According to r²SCAN, SnPdTe (R3, No. 146) has a formation energy of -0.43 eV/atom.